Computed values

Formula  Case  Functional  Remark  Rotationally averaged electronic polarisability in the static limit [Å3]
gaseous Te(NHMe)(NEtMe)  name: (ethylmethylamido)(methylamido)tellurium  ωB97M-V without VV10//ωB97X-D3(BJ)  not checked against measurements  16.1
gaseous Pt(C2Me2)(CO)2  name: (2-butyne)dicarbonylplatinum  ωB97M-V without VV10//ωB97X-D3(BJ)  not checked against measurements  17.1